First-principles data

Calculations on a sheet of TiPtSTe3 (+0.75% biaxial strain in its plane) with PET-OMat-S (machine-learned potential) yield a strain energy of 0.814 meV atom⁻¹ and a mean normal membrane stress (tension positive) of 0.438 N/m.
With GFN1-xTB (tight binding), we obtain for Al2PAs (Cm) (-0.5% uniaxial strain along [100]) a strain energy of 0.181 meV atom⁻¹ and a uniaxial stress σ (positive in tension) of -0.538 GPa.
Calculations on CdHgSSe (No. 160) (uniaxial strain ε = +1.6% along [0001]) with PET-OMAD-S (machine-learned potential) yield a strain energy of 1.289 meV atom⁻¹ and a uniaxial stress σ (positive in tension) of 0.973 GPa.
With MACE-MPA-0 (machine-learned potential), we obtain for F₄PbSr (No. 166) (-1% (0001) biaxial strain) a strain energy of 1.097 meV atom⁻¹ and an average in-plane stress (tensile positive) of -1.018 GPa.
With PBE, we obtain for In2Ga2P3Sb (Amm2) (-2.4% uniaxial strain along [100], other dimensions held) a strain energy of 5.237 meV atom⁻¹ and a uniaxial stress σ (positive in tension) of -2.740 GPa.
With MEAM (force field), we obtain for Fe2Co (R32) (-2.25% biaxial strain in the (0001) plane) a strain energy of 13.82 meV atom⁻¹ and an average in-plane stress (tensile positive) of -9.034 GPa.
With PET-OMat-S+D3(BJ) (machine-learned potential), we obtain for indium(III) arsenide (InAs) (uniaxial strain ε = +0.75% along [111]) a strain energy of 0.405 meV atom⁻¹ and a uniaxial stress σ (positive in tension) of 0.623 GPa.
With PBE, we obtain for PZO (PbZrO₃) (No. 99) (+2.4% (100) biaxial strain) a strain energy of 9.697 meV atom⁻¹ and an average in-plane stress (tensile positive) of 3.964 GPa.